DFT results

- bilayer of HfSSe (S-Hf-Se from the bottom) in AbC BcA stacking, bottom-up stacking notation, uppercase anions: optB86b-vdW (remark: not checked against measurements) electrostatic potential step (vacuum above minus below) -48.9 mV, interlayer shear mode of rigid layers 9.5 cm-1, interlayer breathing mode of rigid layers 27.9 cm-1
- bilayer of GaSe-type Ga2SSe (S-Ga-Ga-Se from the bottom) on PtSe2 in AbC CaaC stacking, stacking sequence read from the bottom up, capital letters denote anions, lattice-matched by strain: optB86b-vdW (remark: not checked against measurements) electrostatic potential step (vacuum above minus below) 337.1 mV
- a bilayer of SnSSe (Se-Sn-S from the bottom) on SnSe2 in AbC AbC stacking, sites lettered from the bottom, anions in capitals, strained to a common lattice: HSE06-D3(BJ) on r²SCAN+rVV10 geometries (remark: not checked against measurements) electrostatic potential step (vacuum above minus below) -316.3 mV
- bilayer of GaSe-type Ga2SSe (S-Ga-Ga-Se from the bottom) on ZrS2 in AbC AccA stacking, stacking sequence read from the bottom up, capital letters denote anions, lattice-matched by strain: HSE06-D3(BJ) on r²SCAN+rVV10 geometries (remark: not checked against measurements) electrostatic potential step (vacuum above minus below) 211.3 mV